Calculated properties

Within r2SCAN meta-GGA, RbTaTeO₆ in #74 (temperature: 300) is found to have a κL along c at room temperature (r2SCAN-BTE) of 2.77 W/m-K.

Cu₃PdO₃ in #15 was studied in r²SCAN+U, where its B0 equals 141 GPa.

NaCdBSe₃ in #9 was studied in r²SCAN+rVV10, where its density equals 4.50 g/cm³, its E_hull (compound itself excluded from the hull) equals 41 meV/atom and its crystal binding energy relative to isolated atoms equals 3.45 eV/atom.

Within r²SCAN+rVV10, a (0001)-oriented zirconium diiodide surface in #194 is found to have an ionization potential of 3.59 eV.